When GaSc3 (Immm, no. 71) is calculated with SevenNet-0 (machine-learned potential), the G_VRH is 16.36 GPa, the polycrystalline Young's modulus (Hill) is 45.15 GPa, the energy difference ΔE with respect to the P63/mmc phase is 1.73 meV/atom, the Poisson's ratio from the Hill-averaged bulk and shear moduli is 0.380, the longitudinal sound speed in the polycrystalline material is 4.633 km s⁻¹ and the S-wave velocity of the polycrystalline material is 2.042 km s⁻¹. When In5IrFe4 (P4/mmm, no. 123) is calculated with SevenNet-l3i5 (machine-learned potential) (remark: doubtful: it relaxed to a cell whose proportions differ from the given one's by over 8%), the G_VRH is 20.47 GPa, the polycrystalline Young's modulus (Hill) is 58.36 GPa, the elastic constant C11 is 130.6 GPa, the elastic constant C12 is 129.6 GPa, the elastic constant C13 is 125.2 GPa and the elastic constant C33 is 169.2 GPa. When Pt5Cu (P4/mmm) is calculated with PET-OMat-S (machine-learned potential), the G_VRH is 54.27 GPa, the polycrystalline Young's modulus (Hill) is 150.3 GPa, the elastic constant C11 is 332.0 GPa, the elastic constant C12 is 141.4 GPa, the elastic constant C13 is 193.1 GPa and the elastic constant C33 is 248.4 GPa. When Pt3Ir4Fe2 (C2/m, no. 12) is calculated with PET-OMat-S (machine-learned potential) (remark: not the ground state), the G_VRH is 136.8 GPa, the polycrystalline Young's modulus (Hill) is 338.5 GPa, the Poisson's ratio from the Hill-averaged bulk and shear moduli is 0.237, the longitudinal sound speed in the polycrystalline material is 4.548 km s⁻¹, the S-wave velocity of the polycrystalline material is 2.671 km s⁻¹ and the Debye temperature ΘD from the average sound velocity is 364.9 K. When VMoSi3C5 (P3m1) is calculated with PET-MAD-S 1.6 (machine-learned potential), the G_VRH is 106.7 GPa, the polycrystalline Young's modulus (Hill) is 274.1 GPa, the elastic constant C11 is 382.0 GPa, the elastic constant C12 is 113.1 GPa, the elastic constant C13 is 120.0 GPa and the elastic constant C33 is 438.9 GPa. We ran PET-OMat-S (machine-learned potential) on Ta2Ir5Rh (Amm2) and found that its G_VRH is 160.8 GPa, its polycrystalline Young's modulus (Hill) is 414.2 GPa, its Poisson's ratio from the Hill-averaged bulk and shear moduli is 0.288, its longitudinal sound speed in the polycrystalline material is 5.241 km s⁻¹, its S-wave velocity of the polycrystalline material is 2.859 km s⁻¹ and its Debye temperature ΘD from the average sound velocity is 384.6 K. When Ga5FeRu4 (P4/mmm, no. 123) is calculated with PET-OMat-S (machine-learned potential), the G_VRH is 65.62 GPa, the polycrystalline Young's modulus (Hill) is 173.6 GPa, the elastic constant C11 is 222.0 GPa, the elastic constant C12 is 112.5 GPa, the elastic constant C13 is 140.2 GPa and the elastic constant C33 is 248.7 GPa. We ran GGA-PBEsol on CdSrS2O8 (R-3, no. 148) and found that its G_VRH is 29.02 GPa, its polycrystalline Young's modulus (Hill) is 75.33 GPa, its elastic constant C11 is 109.1 GPa, its elastic constant C12 is 51.31 GPa and its elastic constant C13 is 44.28 GPa. When Zn4HgS2Se3 (R3m, no. 160) is calculated with SevenNet-l3i5 (machine-learned potential), the G_VRH is 19.86 GPa, the polycrystalline Young's modulus (Hill) is 53.52 GPa, the elastic constant C11 is 88.87 GPa, the elastic constant C12 is 44.69 GPa, the elastic constant C13 is 39.14 GPa and the elastic constant C33 is 103.7 GPa. When Ga6InAs7 (R3m, no. 160) is calculated with PET-OMat-S (machine-learned potential), the G_VRH is 34.44 GPa, the polycrystalline Young's modulus (Hill) is 85.86 GPa, the elastic constant C11 is 106.6 GPa, the elastic constant C12 is 33.25 GPa, the elastic constant C13 is 27.40 GPa and the elastic constant C33 is 118.8 GPa. When Zr2WAl (P4/mmm) is calculated with PET-MAD-S 1.6 (machine-learned potential), the G_VRH is 39.06 GPa, the polycrystalline Young's modulus (Hill) is 104.9 GPa, the elastic constant C11 is 154.8 GPa, the elastic constant C12 is 95.03 GPa, the elastic constant C13 is 88.33 GPa and the elastic constant C33 is 147.1 GPa. We ran PET-OMat-S (machine-learned potential) on Cs2Rh2NiS4 (Cmcm) and found that its G_VRH is 6.16 GPa, its polycrystalline Young's modulus (Hill) is 16.97 GPa, its ω_max(Γ) of the simulation cell is 379.8 1/cm, its relative energy vs. Fmmm ordering is 0.155 meV/atom, its Poisson's ratio from the Hill-averaged bulk and shear moduli is 0.377 and its longitudinal sound speed in the polycrystalline material is 2.593 km s⁻¹. We ran rigid-ion Morse (force field) on ordered Sr0.5Ca0.5O (P-3m1, no. 164) and found that its G_VRH is 46.19 GPa, its polycrystalline Young's modulus (Hill) is 118.5 GPa, its elastic constant C11 is 139.2 GPa, its elastic constant C12 is 65.84 GPa, its elastic constant C13 is 46.20 GPa and its elastic constant C33 is 232.0 GPa. We ran PET-OMat-S (machine-learned potential) on AlV5 (C2/m, no. 12) (lattice parameters set to Cr5Al values) and found that its G_VRH is 53.09 GPa, its polycrystalline Young's modulus (Hill) is 149.5 GPa, its Poisson's ratio from the Hill-averaged bulk and shear moduli is 0.408, its longitudinal sound speed in the polycrystalline material is 7.258 km s⁻¹, its S-wave velocity of the polycrystalline material is 2.861 km s⁻¹ and its Debye temperature ΘD from the average sound velocity is 421.4 K. When Co5Ta (C2/m, no. 12) is calculated with PET-OMat-S (machine-learned potential), the G_VRH is 89.37 GPa, the polycrystalline Young's modulus (Hill) is 231.5 GPa, the Poisson's ratio from the Hill-averaged bulk and shear moduli is 0.295, the longitudinal sound speed in the polycrystalline material is 5.247 km s⁻¹, the S-wave velocity of the polycrystalline material is 2.828 km s⁻¹ and the Debye temperature ΘD from the average sound velocity is 413.1 K. When Ni2PtCoSi5 (P3m1, no. 156) is calculated with PET-OMat-S (machine-learned potential), the G_VRH is 30.76 GPa, the polycrystalline Young's modulus (Hill) is 86.44 GPa, the elastic constant C11 is 194.1 GPa, the elastic constant C12 is 137.2 GPa, the elastic constant C13 is 129.4 GPa and the elastic constant C33 is 184.4 GPa. When Co2NiTi (P4/mmm, no. 123) (lattice parameters set to TiRhCo2 values) is calculated with SevenNet-l3i5 (machine-learned potential), the G_VRH is 45.16 GPa, the polycrystalline Young's modulus (Hill) is 121.4 GPa, the elastic constant C11 is 168.4 GPa, the elastic constant C12 is 114.4 GPa, the elastic constant C13 is 104.3 GPa and the elastic constant C33 is 184.2 GPa. We ran GGA-PBEsol on InZnAsS (R3m, no. 160) (lattice parameters set to CdInAsS values) and found that its G_VRH is 23.63 GPa, its polycrystalline Young's modulus (Hill) is 58.41 GPa, its elastic constant C11 is 68.11 GPa, its elastic constant C12 is 24.01 GPa, its elastic constant C13 is 15.52 GPa and its elastic constant C33 is 85.50 GPa. We ran r²SCAN on AlPtFe2C (P4/mmm, no. 123) (remark: doubtful) and found that its G_VRH is 48.54 GPa, its polycrystalline Young's modulus (Hill) is 133.9 GPa, its elastic constant C11 is 259.2 GPa, its elastic constant C12 is 197.9 GPa, its elastic constant C13 is 101.6 GPa and its elastic constant C33 is 351.0 GPa. We ran r²SCAN on Bi2O2Te (I4/mmm) and found that its G_VRH is 34.88 GPa, its polycrystalline Young's modulus (Hill) is 91.32 GPa, its elastic constant C11 is 152.2 GPa, its elastic constant C12 is 68.10 GPa, its elastic constant C13 is 46.29 GPa and its elastic constant C33 is 108.2 GPa. We ran r²SCAN on BiAgRbCs (P2_1/m, no. 11) and found that its G_VRH is 6.13 GPa, its polycrystalline Young's modulus (Hill) is 16.15 GPa, its Poisson's ratio from the Hill-averaged bulk and shear moduli is 0.318, its longitudinal sound speed in the polycrystalline material is 2.083 km s⁻¹ and its S-wave velocity of the polycrystalline material is 1.077 km s⁻¹. We ran EAM (force field) on Ni8Al (I4/mmm) and found that its G_VRH is 70.04 GPa, its polycrystalline Young's modulus (Hill) is 182.8 GPa, its elastic constant C11 is 266.7 GPa, its elastic constant C12 is 71.39 GPa, its elastic constant C13 is 128.8 GPa and its elastic constant C33 is 211.8 GPa. When Al5PdCo2Ir2 (C2/m, no. 12) is calculated with PET-OMat-S (machine-learned potential), the G_VRH is 56.44 GPa, the polycrystalline Young's modulus (Hill) is 153.5 GPa, the Poisson's ratio from the Hill-averaged bulk and shear moduli is 0.359, the longitudinal sound speed in the polycrystalline material is 5.238 km s⁻¹, the S-wave velocity of the polycrystalline material is 2.453 km s⁻¹ and the Debye temperature ΘD from the average sound velocity is 348.2 K. When Hf2V (C2/m) is calculated with PET-OMat-S (machine-learned potential) (remark: doubtful: the cell is unstable against strain in DFT), the G_VRH is 21.26 GPa, the polycrystalline Young's modulus (Hill) is 59.72 GPa, the Poisson's ratio from the Hill-averaged bulk and shear moduli is 0.405, the longitudinal sound speed in the polycrystalline material is 3.379 km s⁻¹, the S-wave velocity of the polycrystalline material is 1.352 km s⁻¹ and the Debye temperature ΘD from the average sound velocity is 169.6 K. We ran r²SCAN on IrMn2O4 (P2/m, no. 10) and found that its G_VRH is 54.29 GPa, its polycrystalline Young's modulus (Hill) is 145.1 GPa, its largest on-site spin moment is 4.356 μB, its Poisson's ratio from the Hill-averaged bulk and shear moduli is 0.336, its longitudinal sound speed in the polycrystalline material is 5.312 km s⁻¹ and its S-wave velocity of the polycrystalline material is 2.638 km s⁻¹. We ran PET-OMat-S (machine-learned potential) on Zn2TlRbAs2 (P-3m1, no. 164) and found that its G_VRH is 22.65 GPa, its polycrystalline Young's modulus (Hill) is 55.31 GPa, its elastic constant C11 is 93.94 GPa, its elastic constant C12 is 25.68 GPa, its elastic constant C13 is 10.67 GPa and its elastic constant C33 is 42.62 GPa. When BiAg4 (C2/m, no. 12) (lattice parameters set to Ag4Sn values) is calculated with PET-MAD-S 1.6 (machine-learned potential) (remark: doubtful), the G_VRH is 17.79 GPa, the polycrystalline Young's modulus (Hill) is 50.28 GPa, the Poisson's ratio from the Hill-averaged bulk and shear moduli is 0.413, the longitudinal sound speed in the polycrystalline material is 3.251 km s⁻¹, the S-wave velocity of the polycrystalline material is 1.250 km s⁻¹ and the Debye temperature ΘD from the average sound velocity is 159.1 K. We ran SevenNet-0 (machine-learned potential) on BeNaSb (P4/nmm, no. 129) and found that its G_VRH is 10.38 GPa, its polycrystalline Young's modulus (Hill) is 27.47 GPa, its elastic constant C11 is 47.49 GPa, its elastic constant C12 is 17.59 GPa, its elastic constant C13 is 19.16 GPa and its elastic constant C33 is 30.75 GPa. When Mn8CrVTi6 (I4/mmm, no. 139) is calculated with PET-OMat-S (machine-learned potential), the G_VRH is 69.08 GPa, the polycrystalline Young's modulus (Hill) is 180.9 GPa, the elastic constant C11 is 249.0 GPa, the elastic constant C12 is 144.4 GPa, the elastic constant C13 is 85.05 GPa and the elastic constant C33 is 297.3 GPa. When Ni3S (C2/m, no. 12) is calculated with MACE-MPA-0 (machine-learned potential), the G_VRH is 46.34 GPa, the polycrystalline Young's modulus (Hill) is 124.8 GPa, the Poisson's ratio from the Hill-averaged bulk and shear moduli is 0.346, the longitudinal sound speed in the polycrystalline material is 5.234 km s⁻¹, the S-wave velocity of the polycrystalline material is 2.538 km s⁻¹ and the Debye temperature ΘD from the average sound velocity is 370.8 K. We ran SevenNet-0 (machine-learned potential) on Ni3Co3Ir (R3m, no. 160) and found that its G_VRH is 73.03 GPa, its polycrystalline Young's modulus (Hill) is 199.5 GPa, its elastic constant C11 is 410.9 GPa, its elastic constant C12 is 237.7 GPa, its elastic constant C13 is 153.7 GPa and its elastic constant C33 is 350.4 GPa. When ScCsTe2 (Ama2, no. 40) is calculated with GGA-PBEsol, the G_VRH is 3.26 GPa, the polycrystalline Young's modulus (Hill) is 8.51 GPa, the Poisson's ratio from the Hill-averaged bulk and shear moduli is 0.303, the longitudinal sound speed in the polycrystalline material is 1.748 km s⁻¹ and the S-wave velocity of the polycrystalline material is 0.930 km s⁻¹.